{"compound": "Ca2InBi2 intermetallic", "space_group": "P6_3/mmc", "method": "r2SCAN+rVV10", "5s orbital population per In atom (occupied states)": 1.4, "In 5s-band center vs. E_F (occupied states) [eV]": -5.23, "5p orbital population per In atom (occupied states)": 2.1, "6s orbital population per Bi atom (occupied states)": 1.8, "Bi 6s-band center vs. E_F (occupied states) [eV]": -10.83, "6p orbital population per Bi atom (occupied states)": 4.2}
{"compound": "Zr2Mo4Ga3C3", "space_group": "C2/c", "method": "r²SCAN", "4d orbital population per Zr atom (occupied states)": 2.9, "Zr 4d-band center vs. E_F (occupied states) [eV]": -3.07, "4d orbital population per Mo atom (occupied states)": 5.1, "Mo 4d-band center vs. E_F (occupied states) [eV]": -3.43, "4s orbital population per Ga atom (occupied states)": 1.0, "Ga 4s-band center vs. E_F (occupied states) [eV]": -7.18}
{"compound": "lanthanum chromium nitride LaCrN2", "space_group": "Cmce", "method": "r²SCAN", "5d orbital population per La atom (occupied states)": 1.5, "La 5d-band center vs. E_F (occupied states) [eV]": -3.62, "4f orbital population per La atom (occupied states)": 0.2, "La 4f-band center vs. E_F (occupied states) [eV]": -2.72, "3d orbital population per Cr atom (occupied states)": 4.5, "Cr 3d-band center vs. E_F (occupied states) [eV]": -2.91}
{"compound": "La2NiPd3Al4 intermetallic", "space_group": "P-4m2", "method": "r²SCAN", "4d orbital population per Pd atom (occupied states)": 9.3, "Pd 4d-band center vs. E_F (occupied states) [eV]": -3.75, "3p orbital population per Al atom (occupied states)": 2.1, "Al 3p-band center vs. E_F (occupied states) [eV]": -2.64}
{"compound": "scandium gold antimonide Sc3Au3Sb4", "space_group": "I-43d", "method": "r²SCAN", "3d orbital population per Sc atom (occupied states)": 1.8, "normalized first moment of the occupied Sc 3d projected density of states about the VBM [eV]": -1.93, "5d orbital population per Au atom (occupied states)": 9.6, "normalized first moment of the occupied Au 5d projected density of states about the VBM [eV]": -5.38, "5s orbital population per Sb atom (occupied states)": 1.7, "normalized first moment of the occupied Sb 5s projected density of states about the VBM [eV]": -9.28}
{"compound": "Sc8CoZn2 intermetallic", "space_group": "C2/m", "method": "r²SCAN", "3d orbital population per Sc atom (occupied states)": 2.0, "Sc 3d-band center vs. E_F (occupied states) [eV]": -1.32, "3d orbital population per Co atom (occupied states)": 7.9, "Co 3d-band center vs. E_F (occupied states) [eV]": -2.11, "3d orbital population per Zn atom (occupied states)": 9.9, "Zn 3d-band center vs. E_F (occupied states) [eV]": -7.36}
{"compound": "Sc3Ga2Al intermetallic", "space_group": "P4/mmm", "method": "r²SCAN", "3p orbital population per Al atom (occupied states)": 2.3, "Al 3p-band center vs. E_F (occupied states) [eV]": -2.81}
{"compound": "lanthanum aluminum arsenide La5Al2As", "space_group": "I4/mcm", "method": "r²SCAN", "5d orbital population per La atom (occupied states)": 2.2, "La 5d-band center vs. E_F (occupied states) [eV]": -1.54, "4f orbital population per La atom (occupied states)": 0.1, "La 4f-band center vs. E_F (occupied states) [eV]": -1.09, "3p orbital population per Al atom (occupied states)": 2.1, "Al 3p-band center vs. E_F (occupied states) [eV]": -1.34}
{"compound": "lithium manganese indium fluoride LiMnInF6", "space_group": "P4_2nm", "method": "r2SCAN+U", "3d orbital population per Mn atom (occupied states)": 5.1, "normalized first moment of the occupied Mn 3d projected density of states about the VBM [eV]": -1.70, "5s orbital population per In atom (occupied states)": 0.4, "normalized first moment of the occupied In 5s projected density of states about the VBM [eV]": -6.87, "5p orbital population per In atom (occupied states)": 0.5, "normalized first moment of the occupied In 5p projected density of states about the VBM [eV]": -5.29}
{"compound": "C16H17ClO6", "space_group": "C2", "method": "r2SCAN+rVV10", "3p orbital population per Cl atom (occupied states)": 5.1, "normalized first moment of the occupied Cl 3p projected density of states about the VBM [eV]": -2.08}
{"compound": "AlB2H7O13P2", "space_group": "C2/c", "method": "r²SCAN", "3p orbital population per P atom (occupied states)": 1.1, "normalized first moment of the occupied P 3p projected density of states about the VBM [eV]": -5.40, "2p orbital population per O atom (occupied states)": 5.0, "normalized first moment of the occupied O 2p projected density of states about the VBM [eV]": -3.27}
{"compound": "MgZr2Pt2 intermetallic", "space_group": "P4/mbm", "method": "r²SCAN", "4d orbital population per Zr atom (occupied states)": 3.1, "Zr 4d-band center vs. E_F (occupied states) [eV]": -2.53, "5d orbital population per Pt atom (occupied states)": 8.9, "Pt 5d-band center vs. E_F (occupied states) [eV]": -3.94}